Computed values

[r2SCAN+rVV10] CaSnSeS (Pmm2): sulfur 3p band centre (filled states only, valence band top at zero) = -3.85 eV
[r2SCAN+rVV10] Rb2LiGaCl6 (P-3m1): chlorine 3p band centre (filled states only, valence band top at zero) = -1.39 eV
[r2SCAN+rVV10] BaNdAgTe2Se (Cmcm): tellurium 5s band centre (filled states only, valence band top at zero) = -10.43 eV, Te 5p orbital occupancy per atom = 4.9, tellurium 5p band centre (filled states only, valence band top at zero) = -1.90 eV, Se 4p orbital occupancy per atom = 5.0, selenium 4p band centre (filled states only, valence band top at zero) = -2.68 eV
[DFT-r2SCAN] Cu3AsS4 (Pmn21): sulfur 3p band centre (filled states only, valence band top at zero) = -4.54 eV